formula  space group  method  theoretical bandgap [eV]
monoclinic Cr3Se4  C2/m  hybrid DFT (HSE06)  0.0
monoclinic Ba<sub>6</sub>Se<sub>3</sub>SBr<sub>2</sub>  #12  hybrid DFT (HSE06)  0.0
monoclinic Rb5KBr6  C2/m  hybrid DFT (HSE06)  5.5
NiPdPuO6  P-31c  hybrid DFT (HSE06)  2.0
tetragonal Au<sub>2</sub>AgPtPd<sub>4</sub>  #123  DFT (r2SCAN)  0.0
cubic Al<sub>4</sub>Co<sub>4</sub>La<sub>3</sub>  #217  DFT (r2SCAN)  0.0
rhombohedral GeSb<sub>2</sub>Se<sub>4</sub>  #166  hybrid DFT (HSE06)  0.4
hexagonal SnCuLu  #194  hybrid DFT (HSE06)  0.0
tetragonal Sn<sub>2</sub>GaLa<sub>5</sub>  #140  DFT (r2SCAN)  0.0
rhombohedral SrCs<sub>4</sub>F<sub>6</sub>  #167  DFT (r2SCAN)  6.4
rhombohedral Zn<sub>12</sub>Ag<sub>6</sub>Mg  #166  DFT (r2SCAN)  0.0
orthorhombic RhPdAgO<sub>4</sub>  #74  hybrid DFT (HSE06)  1.2